With ωB97X-D3(BJ), we obtain for the initial complex of GeCl2(CH3)2 with Al(CH3)3 on the gas-phase ligand-exchange pathway to GeCl(CH3)3 + Al(CH3)2Cl (spin multiplicity 1) a Ge-Cl distance (bond that the reaction breaks) of 2.20 Å, a Ge-Cl Mayer bond order (bond that the reaction breaks) of 0.84, a Al-C distance (bond that the reaction breaks) of 1.97 Å, a Al-C Mayer bond order (bond that the reaction breaks) of 1.02, a Ge-C distance (bond that the reaction forms) of 3.75 Å and a Ge-C Mayer bond order (bond that the reaction forms) of 0.00.

With DD-PBE0 on HSE06 geometries, we obtain for a Re atom occupying a Si lattice site (Re_Si) in 4H-silicon carbide (4H polytype, charge +1, spin 1, on the quasi-cubic site of Si, about C3v symmetry, nucleus: Re with 4 C at 1.97 to 1.99 Å, part of the defect and with the most spin) (remark: transition-metal guests' couplings missed their lab check; the orbital term is left out, and may be large) an axial ¹⁸⁷Re hyperfine coupling b (A∥ = a + 2b) of 16.3 MHz.

With HISS, we obtain for hydrogen interstitial near the heterointerface of an amorphous HfO2 film on amorphous Al2O3 (z = 1.9 Å into a-Al2O3 (z = 0 at interface 1), nearest bonded atoms 1 O at q = +1 and 2 Al at q = -1, ε_F = ε_VBM of a-HfO2, μ set by molecular H2) (remark: one site in one model; not checked against measurements) a formation energy (charge +1) of -4.07 eV.

Calculations on the aqueous cleavage of the Si-As bond of SiH2(OH)-AsH2 (a cluster model of arsenic-doped silicon) by F⁻ with NH4⁺ (with 3 extra water molecules treated explicitly, 1 mol L⁻¹ preassembled etchant, via an associative pathway) with ωB97M-V/SMD//B3LYP-D4 (remark: this method missed its lab check) yield a Gibbs energy of the reactant complex relative to the separated reactants (25 °C) of 20.7 kJ/mol, a Gibbs energy of the first transition state relative to the separated reactants (Si-F forms, 25 °C) of 37.7 kJ/mol, a Gibbs energy of the first intermediate relative to the separated reactants (adduct, 25 °C) of 28.4 kJ/mol, a Gibbs energy of the second transition state relative to the separated reactants (Si-As breaks, 25 °C) of 34.5 kJ/mol, a Gibbs energy of the second intermediate relative to the separated reactants (with the bond broken and a new group on the center, 25 °C) of 20.4 kJ/mol and a Gibbs energy of the third transition state relative to the separated reactants (H transfer, 25 °C) of 25.2 kJ/mol.

With LAK on r²SCAN geometries, we obtain for an O atom (bonded to 2 In and 1 Ga; to 3 In and 1 Ga without the defect; 2.90 Å from the defect) at an O vacancy holding one H (charge +1; as H on metal; the missing O was bonded to 3 In; nearest metals In at 2.1 Å, In at 2.2 Å, In at 2.2 Å, In at 3.0 Å and In at 3.5 Å) in amorphous oxide with a metal composition of In:Ga:Zn = 4:1:1 (remark: such values missed their lab check; a learned potential made the glass; the sign means little, as η is near 1) a quadrupole coupling C_Q of ¹⁷O of -3.14 MHz.

With r²SCAN+rVV10, we obtain for the band of the Si-O stretch of OH bonded to Si (the higher in wavenumber of 2 such; one mode per cell) at the reacting site after the step O-H* + Hf(MeCp)2Me(OMe) → O-Hf(MeCp)Me(OMe)* + MeCpH on α-cristobalite SiO2(101) with 4.9 single silanols per nm² (1.6 nm² cell) (remark: the product may have lower forms) a mean length of the stretching bonds of 1.614 Å and a Cartesian force constant between the bond's two atoms (along the bond) of 28.2 eV/Å².

With DFT-HSE06, we obtain for one C atom replacing Si in the vicinity of the SiO2/4H-SiC(11-20) interface (distance to interface 2 = 0.6 Å, in a-SiO2, nearest neighbors 1 × C, 3 × O) (remark: one site in one model; involves a charge that breaks a bond of the interface's own; its depth differs with its charge) a net spin moment (charge state -2) of 0.00 μB, a length of the C atom's shortest bond, to O (charge state -2) of 1.186 Å and an intrinsic atomic orbital (IAO) charge of the C atom (charge state -2) of 0.74 e.

Calculations on gaseous AlH2(OSiH3) (name: dihydrido(siloxo)aluminium) with binary-encounter-Bethe (BEB) theory on G0W0 levels//ωB97X-D3(BJ) (remark: not checked against measurements) yield a total electron-impact ionization cross section at 100 eV of 9.03 Å², a total electron-impact ionization cross section at 200 eV of 6.96 Å², a total electron-impact ionization cross section at 500 eV of 3.99 Å² and a total electron-impact ionization cross section at 1000 eV of 2.39 Å².

Calculations on a Zn atom (bonded to 4 O at 1.90 to 2.07 Å) (the higher in coupling of 2 such) in amorphous oxide with a metal composition of In:Ga:Zn = 5:1:6 (pristine structure from quench run 5) with r²SCAN with semicore states (remark: such values missed their lab check; a learned potential made the glass; the sign means little, as η is near 1) yield a quadrupole coupling C_Q of ⁶⁷Zn of 21.9 MHz.

With HSE06 on r²SCAN geometries, we obtain for a Ga atom (bonded to 4 O; to 5 O without the defect; 2.36 Å from the defect) at an O vacancy (charge +2; the missing O was bonded to 2 In and 2 Ga; nearest metals In at 2.2 Å, Ga at 2.3 Å, Ga at 2.4 Å, In at 2.7 Å and Ga at 3.3 Å) in InGaZnO4 (amorphous) (remark: such values missed their lab check; a learned potential made the glass) a quadrupole coupling C_Q of ⁷¹Ga of 9.9 MHz.

With ωB97M-V/C-PCM//B3LYP-D4, we obtain for HF2⁻ attack on a Zr(OH)3-OZr(OH)3 cluster representing ZrO2 with Zr–O bond rupture in aqueous medium (6 extra explicit H2O, [etchant] = 1 M, incoming ligand coordinates to the metal first) (remark: this method missed its lab check; includes the metal's uptake of water; the metal may hold too few waters; forms with a further bridge, which can be much lower, were left out) a Gibbs energy of the reactant complex relative to the separated reactants (25 °C) of -146.5 kJ/mol, a Gibbs energy of the first transition state relative to the separated reactants (Zr-F forms, 25 °C) of -122.3 kJ/mol, a Gibbs energy of the first intermediate relative to the separated reactants (with the bond whole and a new group other than water on the metal, 25 °C) of -174.8 kJ/mol, a Gibbs energy of the second transition state relative to the separated reactants (Zr-F forms, 25 °C) of -156.8 kJ/mol, a Gibbs energy of the second intermediate relative to the separated reactants (with the bond whole and a new group other than water on the metal, 25 °C) of -206.8 kJ/mol and a Gibbs energy of the third transition state relative to the separated reactants (Zr-O forms and Zr-O breaks, 25 °C) of -152.5 kJ/mol.

With transition-state theory on r²SCAN+rVV10, we obtain for the reaction Si2H5* → SiH2* + SiH3* (decomposition of an adsorbed fragment; the group's SiH3 moves to a surface Si atom that is two bonds from its site, and its Si atom bonds to a surface Ge atom that is two bonds from its site) at the two atoms of one dimer (Si-Si2H5 and Si-H) on otherwise clean Si0.5Ge0.5(001)-(2×1) strained to the Si lattice constant (−2.0%) (2.36 nm² simulation cell) (remark: this method missed its lab check on barriers; a lower path may exist; one random arrangement of the alloy; the reference surface isn't in its lowest form) a log10 of the rate constant of crossing the barrier in s⁻¹ (from the start of the path, 400 °C) of -0.6, a log10 of the rate constant of crossing the barrier in s⁻¹ (from the start of the path, 600 °C) of 2.6, a log10 of the rate constant of crossing the barrier in s⁻¹ (from the start of the path, 800 °C) of 4.6 and a log10 of the rate constant of crossing the barrier in s⁻¹ (from the start of the path, 1000 °C) of 6.0.

With LC-ωPBE-D3(BJ)/SMD//B3LYP-D4, we obtain for the aqueous oxidation of the Si-Si bond of Si(OH)-Si at a corner of a ten-atom cage cut from silicon and capped with H, as on a (111) face (a cluster model of silicon) by H2SO5 (stepwise oxidation mechanism, with 3 additional explicit waters, etchant as a preformed complex at 1 M) (remark: this method missed its lab check) a Gibbs energy barrier at 25 °C (largest rise from the reactants or any minimum reached first) of 107.7 kJ/mol and a log10 of the Eyring rate per bond in s⁻¹ (25 °C, 1 mol/L of preassociated etchant) of -6.1.

With r²SCAN+rVV10, we obtain for the reaction Na-O + NH3 → Na-NH2 + H-O of one molecule with one Na-O bond in amorphous phase of Na2Si2O5 (attack at Na in 5-fold O coordination, breaking a typical 2.33 Å bond to O, which has 1 Si and 3 Na nearest neighbors and bond angles of 94°, 101° and 113° with that bond) (remark: not checked against measurements; a learned potential made the glass; other bonds change too; the search is unsure in glasses with a metal) an energy of the molecule beside the bond before it reacts (relative to the free gas and the empty glass) of -0.35 eV.

With G0W0@ωB97X-D3(BJ)//ωB97X-D3(BJ), we obtain for gaseous OsI3 (name: osmium triiodide) (remark: not checked against measurements) a binding energy of occupied level 13 (counted from the highest, with levels of like energy grouped) of 11.1 eV, a binding energy of occupied level 14 (counted from the highest, with levels of like energy grouped) of 11.5 eV, a binding energy of occupied level 15 (counted from the highest, with levels of like energy grouped) of 11.8 eV, a binding energy of occupied level 16 (counted from the highest, with levels of like energy grouped) of 12.1 eV, a binding energy of occupied level 17 (counted from the highest, with levels of like energy grouped) of 12.7 eV and a binding energy of occupied level 18 (counted from the highest, with levels of like energy grouped) of 12.7 eV.

With DFT (LDA), we obtain for a periodic (111) heterostructure of alternating SrZrO3 and BaZrO3 perovskite layers (1 and 1 cation planes in turn, stress-free, space group Pmn21, pseudocubic axes a ≤ b ≤ c, single domain at 0 K and fixed strain) (remark: not checked against measurements; the cell is polar, so this may be a frozen ferroelectric's response) a permittivity between fields of ±1 MV/cm (normal to the layers) of 39.6, a polarization induced by 1 MV/cm (normal to the layers) of 3.42 μC/cm² and an energy density stored at 1 MV/cm (normal to the layers) of 1.71 J/cm³.